DFT results

When interstitial Mo in FeSi-type RuSi in P213 is calculated with DD-RSH-CAM + a hydrogenic model with r2SCAN's band mass (remark: an unsure finite-size correction; a lower state may be missing; spin-orbit coupling matters here, and is left out; less sure for a partly filled d or f shell; a level near a band edge may be too shallow; this method missed its lab check), the transition level above valence band (+2/+1) is 0.42 eV, the transition level below conduction band (+2/+1) is 0.04 eV, the transition level above valence band (+1/0) is 0.46 eV and the transition level below conduction band (+1/0) is 0.01 eV.